First-principles data

According to HSE06, CuLaGe [P-6m2, #187] (biaxially strained by +1.5% in the (0001) plane) has a calculated band gap of 0.00 eV. According to M06-SX, Al4Ru5Hf [P4/mmm, #123] (P = 5 GPa) has a calculated band gap of 0.00 eV. According to r2SCAN, D019 Co3Mo [P63/mmc, #194] (-1% uniaxial strain parallel to [1-100]) has a density of states within about 0.2 eV of the Fermi energy of 0.673 states/eV per atom, a spin polarization around the Fermi energy of 21.24 % and a largest single-site spin moment (m_max) of 0.724 Bohr magnetons. According to r2SCAN, VNb2TaN4 [Pmm2, #25] (P = 6 GPa) has a maximum first-shell bond length around tantalum of 2.170 angstrom and a relative volume change of -1.707 %. According to r2SCAN, Ca3Fe2PbO9 [P-3m1] (on the lattice of Ba3Fe2PbO9) has a density of states within about 0.4 eV of the Fermi energy of 0.141 states/eV per atom, a spin polarization around the Fermi energy of 50.00 % and a largest single-site spin moment (m_max) of 3.474 Bohr magnetons. According to r2SCAN, Zr3Hf2N4 [P-3m1, #164] (biaxially strained by +3% in the (0001) plane) has a calculated band gap of 0.00 eV. According to SG4, carbon ditelluride [Ibam, #72] (P = 6 GPa) has a density of states within about 0.4 eV of the Fermi energy of 0.383 states/eV per atom. According to PBEsol, InK2H5 [P4/mmm, #123] has a calculated direct band gap of 1.339 eV. According to HSEsol, CuAgCo2 [P4mm, #99] has a calculated band gap of 0.00 eV. At the PET-OMat-S (machine-learned potential) level, CoSc2Mg [P4/mmm, #123] shows an E_f of -0.23 eV atom⁻¹. At the PET-OMat-S (machine-learned potential) level, W5TaNi2 [P-4m2] shows a compression modulus of 263 GPa. At the r2SCAN level, NaLiInSbS4 [P2/m] shows a hole conductivity effective mass (directional harmonic mean) of 0.609 m₀. According to HISS, InCo6Fe5 [Immm, #71] has a density of states within about 0.4 eV of the Fermi energy of 0.163 states/eV per atom, a spin polarization around the Fermi energy of 31.49 % and a largest single-site spin moment (m_max) of 3.334 Bohr magnetons. At the r2SCAN+D3(BJ) level, CuClI [P-1] (+1.5% uniaxial strain along [100], other dimensions held) shows a mean nearest-neighbor separation of 2.375 angstrom, a shortest Cl–X distance (X in the first shell) of 2.284 angstrom and a maximum first-shell bond length around chlorine of 2.308 angstrom. According to MS-PBEl, InNi2La [P63/mmc, #194] (remark: doubtful: it includes the strain energy of another functional's geometry) has a total-energy difference E − E_Pmma of 64.35 meV atom⁻¹. At the LDA level, Ag2MgSiS2Se2 [C2, #5] (remark: doubtful) shows a hole conductivity effective mass (directional harmonic mean) of 1.089 m₀. According to HSE06, graphite (C) [P63/mmc] (+4.5% shear strain between [11-20] and [0001]) has a calculated band gap of 0.00 eV. As measured, unstrained C (graphite, P63/mmc) has a band gap of 0.0 eV (0 K). According to Stillinger-Weber (force field), Cd2SeTe [R3m] (on the lattice of Hg2SeTe) has a compression modulus of 47 GPa. According to PBEsol, GaInNAs [Cm, #8] has a density of states within about 0.2 eV of the Fermi energy of 0.091 states/eV per atom. According to MACE-MPA-0 (machine-learned potential), In3Cd2ZnTa [C2/m, #12] has an E_f of 0.11 eV atom⁻¹. According to PBEsol, GaCdSc [P-6m2, #187] has a lowest ω_opt(Γ) (< 0 if imaginary) of 61.37 cm^-1, a reflectivity at 589 nm of 48.18 %, a 589 nm refractive index of 3.215, a k (589 nm) of 2.655, a 193 nm refractive index of 0.709 and a k (193 nm) of 2.087. According to MACE-MPA-0 (machine-learned potential), Cu5Ag [P2/m, #10] has a GH of 40.86 GPa, an E_VRH of 110.2 GPa, an isotropic Poisson ratio (VRH) of 0.348, an aggregate compressional wave velocity VP of 4.425 km/s, an aggregate shear-wave velocity VS of 2.134 km/s and a Debye temperature ΘD from the average sound velocity of 302.7 K. According to GFN1-xTB (tight binding), MoW3S6Se2 [P3m1, #156] has an average volume per atom of 17.5 Å^3/atom. According to r2SCAN, In2Au5Ag [Pmm2, #25] (in the unit cell of CoAu5In2) has a mean nearest-neighbor separation of 2.876 angstrom and a mean bond length between the Ag site and its 12 nearest neighbours of 2.925 angstrom.